## hydroxylated alpha-phase Al₂O₃ (0001) with 15.3 × 10¹⁴ bridging OH groups per cm², C atom (bonded to 3 H and Al; C-Al 2.03 Å) of intact adsorbed Al2Me6, coverage 0.73 per nm²
PBEsol ΔSCF on r2SCAN+rVV10 geometries results
remark: its lab check passed, but had no case like this; partly dissociated, with a bond stretched by over 18%
BE(C 1s) relative to E_vac of the surface prior to adsorption (single-line experimental calibration): 288.04 eV

## SiO₂ (amorphous, 4.1 surface F per nm²), C atom (bonded to 3 H and O; one of 4 alike) of intact adsorbed Hf(OMe)4, coverage 0.69 per nm²
HSE06 ΔSCF on r2SCAN+rVV10 geometries results
remark: its lab check passed, but had no case like this; one small patch, and a learned potential made the glass; the surface is metastable, as it has a lower form; at best metastable, as a reacted form is lower
BE(C 1s) relative to E_vac of the surface prior to adsorption (single-line experimental calibration): 292.39 eV

## pristine (-111) facet of m-HfO₂, C atom (bonded to H, O and 2 C) of intact adsorbed AlMe2(OiPr), coverage 0.76 per nm²
r2SCAN ΔSCF on r2SCAN+rVV10 geometries results
remark: its lab check passed, but had no case like this
BE(C 1s) relative to E_vac of the surface prior to adsorption (single-line experimental calibration): 291.83 eV

## clean (0001) surface of β-Si₃N₄, C atom (bonded to 3 H and C; C-C 1.52 Å) of intact adsorbed Ru(EtCp)2, coverage 0.67 per nm²
PBEsol ΔSCF on r2SCAN+rVV10 geometries results
remark: its lab check passed, but had no case like this; the surface is metastable, as it has a lower form; partly dissociated, with a bond stretched by over 18%
BE(C 1s) relative to E_vac of the surface prior to adsorption (single-line experimental calibration): 291.49 eV